| compound | space group | system | experiment | theory | remark | result |
|---|---|---|---|---|---|---|
| W2MoGe2Si4 | Fmm2 | neutral Si vacancy (next to 2 Ge, 3 Mo, 3 Si and 2 W), 27-atom cell, from the pure elements | - | DFT-r2SCAN | - | formation energy 2.44 eV |
| Ta2NbC3 | P-3m1 | (10-10) surface, 8.2 Å film | - | optB88-vdW | - | density of states within about 0.2 eV of the Fermi level 0.354 states/eV per atom |
| ScMnNi2P2 | Pmc21 | - | - | DFT-r2SCAN | - | magnetic moment 0.66 μB/atom |
| LuGaAl2O6 | R3 | Ga-site Cd, sublattice concentration 1/4 | - | DFT-PBE | - | substitution energy 3.66 eV |
| (110) rock-salt lithium chloride surface | Fm-3m | film thickness 9.1 Å | - | HSE06@PBE | - | ionization potential 7.68 eV |
| Cu4OSe | P-43m | - | - | r²SCAN+D4 | - | volume 17.0 Å³/atom |
| Pd5AlI2 | I4/mmm | 2D sheet, 2-layer stack | - | DFT-r2SCAN | - | density of states within about 0.2 eV of the Fermi level 0.394 states/eV per atom |
| (11-20) aluminum oxide surface | R3m | film thickness 7.5 Å | Al2O3 (phase not stated): mean surface energy = 0.905 J/m² (polycrystal) | SCAN | doubtful: it includes the strain energy of another functional's geometry | surface energy 1.81 J/m2 |